Computed values

HSE06, as a correction to r2SCAN+rVV10 gives a (11-20) slab of MgHfO3 (R3c) (remark: about 0.4 eV less on a face of like energy) an ionisation energy by HSE06 of 8.40 eV and an electron affinity by HSE06 of 1.40 eV.